Simulation summary

At the DFT-PBEsol level, RbKCdO₂ in I4mm, No. 107 shows an electron band mass of 0.66 m_0.
At the r²SCAN+rVV10 level, Zn₂HgS₃ in P1, No. 1 shows an electron band mass of 0.19 m_0.
At the DFT-PBEsol level, corundum-type Mg₄Ta₂O₉ shows an electron band mass of 1.11 m_0.
At the MS-B86bl level, AgZnVO₄ in I4̄, No. 82 shows an electron band mass of 1.43 m_0.
According to DFT (LDA), Ba₂SnI₆ in R3̄m, No. 166 has an electron band mass of 0.46 m_0.
According to rVV10, 1T-Lu2CCl2 in P-3m1 has an electron band mass of 0.41 m_0.
At the DFT-r2SCAN level, SrGaAlSe₄ in P4/nbm, No. 125 shows an electron band mass of 0.33 m_0.
According to r²SCAN+D3(BJ), C₆H₃F₃ in C2/c, No. 15 has an electron band mass of 3.04 m_0.
According to rVV10, ScOI in P2/c, No. 13 (fixed FeOI cell) has an electron band mass of 1.28 m_0.
According to DFT-r2SCAN, AgZnGaS₃ in Cm, No. 8 ((001) biaxial strain, ε = +2%) has an electron band mass of 0.18 m_0.
At the DFT-PBEsol level, Zn3S2Se in P-4m2 shows an electron band mass of 0.14 m_0.
According to DFT-HSE06, Ba₂CdSeO₆ in Fm3̄m, No. 225 has an electron band mass of 0.24 m_0.